Computed values

1. cubic Laves phase LuIr2(111) on rhombohedral Al2O3(01-12): r²SCAN+rVV10 (remark: this method failed a lab check: work of separation) ideal work of separation (W_sep) 2.09 J m-2
2. orthorhombic CuTe(001) on orthorhombic Ir2Si(001): r²SCAN+rVV10 ideal work of separation (W_sep) 1.63 J m-2, minimum interfacial distance 2.57 Å, Φ(CuTe) − Φ(Ir2Si) -0.49 eV
3. wurtzite-derived Zn2PN3(100) on B3 AlSb(110): r²SCAN+rVV10 ideal work of separation (W_sep) 0.87 J m-2, minimum interfacial distance 1.86 Å, interface dipole potential step ΔV -0.57 eV
4. orthorhombic TiGe2(010) on MgCu2-type YNi2(111): r²SCAN+rVV10 ideal work of separation (W_sep) 3.46 J m-2, minimum interfacial distance 2.30 Å, Φ(TiGe2) − Φ(YNi2) 0.96 eV
5. Y(0001)/NaCl(110) interface: r²SCAN+rVV10 (remark: this method failed a lab check: a work of adhesion's change between two substrates) separation work 0.73 J m-2, adhesion work (no more than twice the surface energy of the metal) 0.73 J m-2, contact angle 113 degrees
6. R-3m Sr2NI(10-14) on I4/mmm Ba4As2O(101): r²SCAN+rVV10 ideal work of separation (W_sep) 0.71 J m-2, minimum interfacial distance 2.91 Å, interface dipole potential step ΔV 0.45 eV
7. Ni(001)/BaO(110) interface: r²SCAN+rVV10 (remark: this method failed a lab check: a work of adhesion's change between two substrates) separation work 1.53 J m-2, adhesion work (no more than twice the surface energy of the metal) 1.53 J m-2, contact angle 118 degrees
8. cubic Cs2GeF6(110) on cubic CsAu(110): r²SCAN+rVV10 ideal work of separation (W_sep) 0.37 J m-2, minimum interfacial distance 3.16 Å, interface dipole potential step ΔV 0.18 eV
9. Ru(0001)/Bi2O3(010) interface: r²SCAN+rVV10 (remark: this method failed a lab check: a work of adhesion's change between two substrates) separation work 1.14 J m-2, adhesion work (no more than twice the surface energy of the metal) 1.14 J m-2, contact angle 130 degrees
10. P21/m MoTe2(001) on Fm-3m MnS(100): r²SCAN+rVV10 (remark: this method failed a lab check: work of separation) ideal work of separation (W_sep) 0.34 J m-2
11. orthorhombic MoO3(100) on tetragonal AlGaAs2(100) [zincblende (110)]: r²SCAN+rVV10 ideal work of separation (W_sep) 0.82 J m-2, minimum interfacial distance 1.79 Å, interface dipole potential step ΔV 1.17 eV
12. Sn(100)/VN(001) interface: r²SCAN+rVV10 separation work 1.14 J m-2, adhesion work (no more than twice the surface energy of the metal) 1.14 J m-2, contact angle 22 degrees, interface spacing 2.75 Å
13. R-3m YOF(0001) on Pmc21 ScAlN2(010) [wurtzite (10-10)]: r²SCAN+rVV10 ideal work of separation (W_sep) 1.01 J m-2, minimum interfacial distance 2.19 Å, interface dipole potential step ΔV -0.04 eV
14. P63mc AlN(0001)A on P63/mmc Sc2O2S(0001): r²SCAN+rVV10 ideal work of separation (W_sep) 3.55 J m-2, minimum interfacial distance 1.78 Å, interface dipole potential step ΔV -1.86 eV
15. hexagonal LaZn5(11-21) on cementite-type Cr3C(010): r²SCAN+rVV10 ideal work of separation (W_sep) 4.08 J m-2, minimum interfacial distance 2.39 Å, Φ(LaZn5) − Φ(Cr3C) -1.05 eV
16. monoclinic As2Te3(001) on tetragonal Zr3GeO8(101): r²SCAN+rVV10 ideal work of separation (W_sep) 0.51 J m-2, minimum interfacial distance 1.96 Å, interface dipole potential step ΔV 0.59 eV